Simulation summary

## cesium manganese bromide (CsMnBr3) in P6_3/mmc, -1% equibiaxial strain in (0001)
GGA-PBEsol results
remark: not the ground state
strain normal to the (0001) plane: 0.312 %

## Co-Pt compound Co3Pt2 in P-3m1, -0.75% equibiaxial strain in (0001)
GGA-PBEsol results
strain normal to the (0001) plane: 0.537 %

## R-phase NiTi in P-3, +2% equibiaxial strain in (0001)
r²SCAN results
strain normal to the (0001) plane: -2.730 %

## ordered Ga0.25Al0.75As in R3m, -2% equibiaxial strain in (0001)
GGA-PBEsol results
strain normal to the (0001) plane: 1.083 %

## β-As2Te3, +2.25% equibiaxial strain in (0001)
HSE06+D3 results
strain normal to the (0001) plane: -2.804 %

## GaBN2 in P3m1, -1% equibiaxial strain in (0001)
GGA-PBEsol results
strain normal to the (0001) plane: 0.316 %

## calcium lead chloride (Ca2PbCl6) in P-31m, +1.5% equibiaxial strain in (0001)
HSE06+D3 results
strain normal to the (0001) plane: -1.550 %

## mu-Ta7Co6, +0.5% equibiaxial strain in (0001)
r²SCAN results
strain normal to the (0001) plane: -0.372 %

## sodium strontium rhodium fluoride (NaSrRhF6) in P312, +2.4% equibiaxial strain in (0001)
HSE06 results
strain normal to the (0001) plane: -3.254 %

## zinc aluminum gallium oxide (Zn4AlGaO7) in P6_3/mmc, +1.5% equibiaxial strain in (0001)
r²SCAN results
strain normal to the (0001) plane: -1.095 %

## Hf-Pt-Sn compound Hf6PtSn in P-3, +1.5% equibiaxial strain in (0001)
r²SCAN results
strain normal to the (0001) plane: -1.242 %

## Ge5Te6 in R-3m, -1% equibiaxial strain in (0001)
r²SCAN+rVV10 results
strain normal to the (0001) plane: 1.034 %

## 2H-AlP, -0.75% equibiaxial strain in (0001)
GGA-PBEsol results
strain normal to the (0001) plane: 0.403 %

## CdZn3O4 in R-3m, -1% biaxial strain in the (0001) plane
r²SCAN results
strain normal to the (0001) plane: 0.806 %

## Fe-Co-Pt compound Fe5Co2Pt in R3m, +1.5% equibiaxial strain in (0001)
GGA-PBEsol results
strain normal to the (0001) plane: -0.901 %

## CaPdPO6 in P312, -1.2% equibiaxial strain in (0001)
r²SCAN results
strain normal to the (0001) plane: 1.208 %

## ordered W0.5Mo0.5O3 in R3m, -1.5% equibiaxial strain in (0001)
HSE06 results
strain normal to the (0001) plane: 1.406 %

## ordered Sn0.5Ge0.5S0.5Se1.5 in P3m1, +1.6% equibiaxial strain in (0001)
HSE06+D3 results
strain normal to the (0001) plane: -1.039 %

## Pb3Sn2SSe4 in R3m, -3% equibiaxial strain in (0001)
r²SCAN results
strain normal to the (0001) plane: 3.040 %

## ordered Mg0.25Cd0.25Zn0.5S in R3m, +1.5% equibiaxial strain in (0001)
r²SCAN results
strain normal to the (0001) plane: -1.095 %

## ZrAu2Al in P63/mmc, -1.6% biaxial strain in the (0001) plane
r²SCAN results
strain normal to the (0001) plane: 1.827 %

## Sc-Pd-Ni compound Sc4PdNi3 in R-3m, -2% equibiaxial strain in (0001)
r²SCAN results
strain normal to the (0001) plane: 2.020 %

## ordered In0.4Al0.6As0.2P0.8 in R3m, +0.8% equibiaxial strain in (0001)
HSE06 results
strain normal to the (0001) plane: -0.422 %

## TaWMo2Se8 in P-6m2, -3% biaxial strain in the (0001) plane
r²SCAN+rVV10 results
strain normal to the (0001) plane: 1.285 %